Calculations on a Ga atom (with a share of the trapped electrons; neighbours O at 1.92, 1.92 and 1.97 Å; nearest metal Ga at 2.50 Å; 1.87 Å from the defect) at an O vacancy (charge 0; the missing O was bonded to 4 Ga; nearest metals Ga at 1.9 Å, Ga at 1.9 Å, Ga at 2.4 Å, Ga at 2.8 Å and Ga at 3.1 Å) in amorphous In-Ga-O with In:Ga = 1:5 with r2SCAN ΔSCF (remark: not checked against measurements; a learned potential made the glass; includes a lasting rearrangement of the glass) yield a Ga 2p core-level shift (CLS) from the mean Ga binding energy in the pristine film of -0.59 eV. With hybrid DFT (HSE06), we obtain for substitutional Au on the In site in cubic In3AlAs4 (P-43m) (chemically ordered alloy) a highest stable charge state of 0.00 e.